Within HSE06, Ca<sub>Na</sub> in H<sub>3</sub>Li<sub>2</sub>Na (P-3m1) (1 in 9) is found to have a calculated maximum bandgap in the neighbourhood of the Fermi energy of 4.349 eV, a calculated HOMO-LUMO energy gap ΔE<sub>HL</sub> of 0.000 eV, a total magnetic moment per cell of 1 Bohr magnetons and a highest spin magnetic moment among all atomic sites of 0.188 Bohr magnetons.

Within HSE06, Al<sub>Sn</sub> in ilmenite MgO<sub>3</sub>Sn (25% Al) is found to have a calculated maximum bandgap in the neighbourhood of the Fermi energy of 4.275 eV, a calculated HOMO-LUMO energy gap ΔE<sub>HL</sub> of 0.000 eV, a total magnetic moment per cell of 1 Bohr magnetons and a highest spin magnetic moment among all atomic sites of 0.209 Bohr magnetons. When MgO3Sn (phase not stated) is measured, the optical gap is 3.38 eV (film, direct allowed, spray-deposited from 1:1 Mg:Sn solution, annealed at 500 C, Tauc plot).